Computed values

Formula, Symmetry, System, Method, r2SCAN molecular adsorption energy of H2 [eV]
Ba5O15W4, P-3m1, (0001)-oriented surface, r2SCAN meta-GGA, -0.07
BaN2Ti, Cmce, (010)-oriented surface, r2SCAN meta-GGA, -0.12
Hf4InS8, F-43m, (100)-oriented surface, r2SCAN meta-GGA, -0.13
Al2Ga2MnRh2, P4mm, (001)-oriented surface, r2SCAN meta-GGA, -0.19
LiMgNiZn3, R3m, (10-11) surface, r2SCAN meta-GGA, -0.41
RbRa27In24OSe19, Cm, (001) surface, r2SCAN meta-GGA, -0.09
ScHf6TaGe16, P1, (1-10) surface, r2SCAN meta-GGA, -0.54
Ge6HfSe6Y11, C2, (010)-oriented surface, r2SCAN meta-GGA, -0.21
Rh4GaGeAs2, Pm, (011) surface, r2SCAN meta-GGA, -0.21
N5Nb4, I4/m, (001)-oriented surface, r2SCAN meta-GGA, -0.18
K3W3O10, Cmcm, (010) surface, r2SCAN meta-GGA, -0.05
Zr5Pd5Cu2Au8, P2/c, (010) surface, r2SCAN meta-GGA, -0.35
ErEuH6Ru, F-43m, (111)-oriented surface, r2SCAN meta-GGA, -0.16
AlInPd4, Pmc2_1, (010)-oriented surface, r2SCAN meta-GGA, -0.18
Ir5Pd2, R-3m, (0001)-oriented surface, r2SCAN meta-GGA, -0.27
Bi4Ca4NbS8Y7, P3m1, (01-11)-oriented surface, r2SCAN meta-GGA, -0.36